Computed values

Crystal & Symmetry & Case & Method & Remark & Result \\
\hline
GaN & - & pair made of Fe replacing Ga and a vacancy on the N sublattice, spin-polarized, total moment 4 μB at charge state 0 and 3 μB at charge state -1 & r²SCAN + one-dimensional multiphonon theory with HSE06 coupling & other routes probably dominate; such values missed their lab check badly, and real capture can be far faster & direct NMP electron capture cross section, 300 K, charge state 0 1.1e-18 cm² \\
wurtzite AlN & P63mc & Cl on N's site, net spin 0 μB at charge +2 and 1 μB at charge +1 & r²SCAN + one-dimensional multiphonon theory with HSE06 coupling & from an extrapolated curve; near or past the s-wave limit, so it only shows fast capture; such values missed their lab check badly, and real capture can be far faster & direct NMP electron capture cross section, 300 K, charge state +2 2.6e-12 cm² \\
β-Ga2O3 & C2/m & Co on Ga's site, on the Ga site with 6 O neighbours at a mean 2.00 Å, net spin 0 μB at charge 0 and 1 μB at charge -1, in a metastable form at charge -1 & HSE06 + one-dimensional multiphonon theory & the spin is unsure; a lower electronic state was found; a real capture probably passes through an excited state; other routes probably dominate; depends on where the coupling is taken; such values missed their lab check badly, and real capture can be far faster & direct NMP electron capture cross section, 300 K, charge state 0 1.7e-18 cm²; direct NMP electron capture cross section, 150 K, charge state 0 2.1e-18 cm²; direct NMP electron capture cross section, 450 K, charge state 0 1.5e-18 cm²; direct multiphonon electron capture coefficient at 300 K for the defect in charge state 0 3.8e-11 cm³/s; E$_σ$ for electron capture near 300 K, initial charge state q = 0 -0.01 eV \\
4H-SiC & P63mc & vanadium (V, which isn't a vacancy) on Si's site next to a vacancy of Si, on the hexagonal site of Si and the quasi-cubic site of Si, net spin 2 μB at charge -1 and 1 μB at charge -2 & DD-r²SCAN + one-dimensional multiphonon theory with HSE06 coupling & the spin is unsure; a lower electronic state was found; from an extrapolated curve; such values missed their lab check badly, and real capture can be far faster & direct NMP electron capture cross section, 300 K, charge state -1 1.9e-19 cm² \\